Calculated properties

Formula; Space group; System; Method; Remark; Result
LaHfSbO6; P312; -; PBEsol0; -; calculated band gap 5.82 eV
N6TiW5; P3m1, #156; -; hybrid DFT (HSE06); -; calculated band gap 0.00 eV
C6H8O4; P1, #1; -; HSE06+BSE; -; "binding energy E_bind of the lowest momentum-direct exciton 2.330 eV; energy of the first bright exciton 3.372 eV"
CaLa3Pt2Si2; P-1, #2; -; vdW-DF3-opt1; doubtful: it includes the strain energy of another functional's geometry; E_f -0.88 eV/atom
C12H12Se4; C2/m, #12; at 4.5 GPa; PBEsol+D3(BJ); -; calculated smallest direct gap 1.271 eV
ordered GaP0.875Sb0.125; I-42m, #121; -1.6% biaxial strain in the (001) plane; DFT (r2SCAN); -; "direction-averaged hole mass mh (harmonic mean) 0.219 mₑ; E_strain 5.031 meV atom⁻¹; mean in-plane stress σ∥ (positive = tensile) -2.377 GPa"
Ag2GaGeO6Y; C2, #5; -; DFT-PBEsol; -; conduction-band effective mass 0.48 mₑ
C2Cr2Hf3N3; I4mm, #107; -; MS1; -; calculated band gap 0.00 eV